Calculations on Zr2Se in P4/nmm with DFT (r2SCAN) yield a dNN(Zr–Se) of 2.77 angstrom. With DFT (r2SCAN), we obtain for BaScPd in P4/nmm a dNN(Sc–Pd) of 2.73 angstrom and a dNN(Ba–Pd) of 3.57 angstrom. With DFT (r2SCAN), we obtain for V₄GaGeN₂ in P6̄m2 a dNN(V–N) of 2.01 angstrom, a dNN(V–Ge) of 2.65 angstrom and a dNN(V–Ga) of 2.70 angstrom. Calculations on Rb₃Bi₂Br₉ in P2₁/c with r2SCAN+rVV10 yield a dNN(Bi–Br) of 2.74 angstrom and a dNN(Rb–Br) of 3.42 angstrom. Calculations on MgNiSn₂ in Cmcm with DFT (r2SCAN) yield a dNN(Ni–Sn) of 2.66 angstrom and a dNN(Mg–Ni) of 2.81 angstrom. With DFT (r2SCAN), we obtain for Sr₂Pd₃Ga₄Al in P4̄m2 a dNN(Pd–Ga) of 2.55 angstrom, a dNN(Ga–Al) of 2.60 angstrom and a dNN(Sr–Ga) of 3.30 angstrom. With r2SCAN+rVV10, we obtain for C12H10CdCl2N2O6 in P21/c a dNN(Cd–O) of 2.29 angstrom. Calculations on LaScIn₆ in P4/mmm with DFT (r2SCAN) yield a closest In–In contact distance of 3.18 angstrom, a dNN(Sc–In) of 3.18 angstrom and a dNN(La–In) of 3.29 angstrom.